Task: estimate the r2SCAN result for a Zn atom (bonded to 5 O; 3.80 Å from the defect) at an O vacancy holding one H (charge +1; as H on metal; the missing O was bonded to 1 Ga and 3 Zn; nearest metals Ga at 1.9 Å, Zn at 2.1 Å, Zn at 2.7 Å, Zn at 3.3 Å and Zn at 3.4 Å) in low-density amorphous structure of InGaZnO₄ at 5.53 grams per cubic centimetre (remark: not checked against measurements; a learned potential made the glass; without the cell's charged background, about 0.2 eV higher per unit of positive charge; with the core hole its sign may differ).
Answer: initial-state Zn 1s binding energy relative to the average for zinc in the defect-free film -0.24 eV and initial-state ΔBE(Zn 1s) vs. the same atom without the defect 0.05 eV